Calculated properties

ordered Sc<sub>0.5</sub>In<sub>0.5</sub>N(110) in No. 123, d<sub>slab</sub> = 11.5 Å by DFT-HSE06 (remark: doubtful: the step to a band edge, which was taken from another method's bands, may not hold here) → E<sub>vac</sub> − E<sub>CBM</sub> 3.5 eV
rock-salt TaC in Fm-3m, neutral O interstitial, 32-atom cell by DFT-PBE → DOS near E<sub>F</sub> (about ±0.4 eV) 0.293 states/eV per atom